- MgGaAlTe4 (space group I-4): DFT-r2SCAN atomic volume 33 Å³ per atom